Calculated properties

initially bare rutile TiO2(110), after adsorbing 7.8 HBr per nm², removal of one surface atom as TiBr4(g), 1.15 nm² cell | RPBE//r2SCAN+rVV10 (remark: not checked against measurements; an upper bound; sensitive to the slab's thickness) | minimum removal energy over the sites sampled, any ligands coming from the surface: -0.32 eV
ZnGaInO4 in #10, Mn substitutional on Ga (Mn_Ga), Ga and Zn ordered in rows, charge +2, spin 1, about Cs symmetry, nucleus: In with 6 O at 2.13 to 2.28 Å, 3.61 Å from the atom with the most spin, mean of 2 alike | PBEsol on HSE06 geometries | ∫(ρ↑ − ρ↓) dV over the atom's Voronoi cell: 0.004 electrons
gaseous IrClBr2⁻, doublet, anion of: dibromochloroiridium | ωB97X-D3(BJ) (remark: a ground state's spin is unsure) | Hirshfeld charge q(Ir): -0.01 e | Hirshfeld charge q(Cl): -0.34 e | min. signed Hirshfeld charge on one Br atom: -0.35 e | highest Hirshfeld charge on any Br atom: -0.30 e | Hirshfeld ρ_s(Ir): 0.85 | Hirshfeld ρ_s(Cl): 0.09
LaF3(0001) surface, reaction La* + 3 F* + 2 H2(g) → La vacancy + LaH2F(g) + 2 HF(g) at a top La atom (originally bonded to 9 F), 1.33 nm² cell | r2SCAN+rVV10 (remark: this method missed its lab check on which materials etch) | overall reaction energy per atom removed: 11.37 eV
Si(111), with one H on each top Si atom, etch step H2O2(g) → H2O (near the surface, with no covalent bond to it) + O (on a further Si and a further H), with the surface's Si-H parted (the first reaction of H2O2 near the Si-Si back bond of (*Si)Si(OH)3; once the site has reacted with 2 H2O), 1.15 nm² cell | HSE06-D3(BJ)//r2SCAN+rVV10 with a ωB97M-V cluster correction (remark: r2SCAN+rVV10 missed its lab check on barriers; another bond may react more easily) | activation barrier relative to the adsorbed reactants: 1.42 eV | TS energy relative to isolated reactants: 0.86 eV | energy barrier for the reverse reaction: 5.75 eV
gaseous MnEt(CO)5 | PBE0-D3(BJ) | shortest Mn-C bond length (center to ligand): 1.808 Å | longest Mn-C bond length, centre to ligand: 2.191 Å | intrinsic atomic orbital charge on the central Mn: 0.47 e | net Bader charge on the Mn center: 0.98 e
the reaction SiH2Br* → SiH2* + Br* on Si-terminated tetragonal MoSi2(112) | optB88-vdW//rev-vdW-DF2 (remark: not checked against measurements) | surface reaction energy ΔE, each adsorbate in its own cell: -0.41 eV
dissociation of adsorbed Si3H8 into adsorbed SiH3SiH2 and SiH3 on the Si-terminated CoSi2(111) surface precovered with 16.1 silicon atoms per nm², 1.12 nm² cell | rev-vdW-DF2 (remark: not checked against measurements) | surface reaction energy ΔE, each adsorbate in its own cell: -1.16 eV
6-atom tungsten cluster on an unsupported MoS2 monolayer with one out of 16 upper-layer S atoms missing, unreacted with the surface | DFT-PBEsol (remark: the same calculation in r2SCAN+rVV10 missed its lab check; the flat form isn't level) | energy of the heaped or upright form less the flat-lying form: -1.72 eV
tetragonal (P42/nmc) Hf0.5Zr0.5O2 with uncompensated vacancies on 1.56% of the O sites, stress-free, one quasi-random Hf16Zr16O63 cell | r2SCAN+rVV10 | Hf effective coordination number: 6.6 | average bond length l_av of Hf: 2.141 Å | Zr effective coordination number: 6.5 | average bond length l_av of Zr: 2.154 Å | O effective coordination number: 3.3 | average bond length l_av of O: 2.147 Å
hydrogenated amorphous silicon carbonitride (SiCN:H) with 39% H (modelled as Si36N22C28H54), reaction Si-C + H2 → Si-H + H-C of one molecule with one Si-C bond, at one 1.89 Å bond picked for a low product, with the attacked Si bonded to 1 H, 1 N and 2 C, and the leaving C to 1 H and 3 Si at angles of 90°, 110° and 146° to the bond | r2SCAN+rVV10 (remark: not checked against measurements; the glass is a bond-switching model) | energy of the molecular precursor state relative to the gas-phase molecule plus the empty glass: -0.10 eV
polar orthorhombic (Pca21) Hf0.5Zr0.5O2 with Mg on 9.38% of the cation sites and compensating vacancies on 4.69% of the O sites, stress-free, one quasi-random Zr15Hf14Mg3O61 cell | DFT (LDA) (remark: not checked against measurements) | lattice parameter a: 5.142 Å | b-axis lattice parameter: 5.002 Å | unit-cell dimension along the c axis: 5.023 Å